{"compound": "the reaction Ru(tmm)(CO)* → Ru(tmm)* + CO* on Ru(10-11)", "system": "tmm: trimethylenemethane", "method": "rev-vdW-DF2", "remark": "this method puts whole depositions too far uphill", "energy change of the surface reaction, each species adsorbed on its own [eV]": -0.11}
{"compound": "bare Mo(110) surface", "system": "reaction Hf(NMe2)4 → C8H23HfN4* + H* (by C-H scission; Hf(NMe2)4 = tetrakis(dimethylamido)hafnium) at a full inhibitor layer of (dimethylamino)trimethylsilane (bound by SiMe3(NMe2) → SiC5H14N* + ½ H2; 2.0 per nm²), less one molecule per cell,, 1.54 nm² of surface per supercell", "method": "rev-vdW-DF2//r2SCAN+rVV10", "remark": "not checked against measurements", "ΔE_rxn (separated reactants → adsorbed products) [eV]": -2.37}
{"compound": "dried a-SiO₂ with strained, exposed Si sites and 1.4 free OH/nm²", "system": "reaction GeCl4 → GeCl3* + Cl* (opening one of the surface's Si-O bonds), 1.45 nm² of surface per supercell", "method": "optB88-vdW//r2SCAN+rVV10", "remark": "not checked against measurements; one patch of a glass that a learned potential made; the slab has a lower form", "ΔE_rxn (separated reactants → adsorbed products) [eV]": -1.05}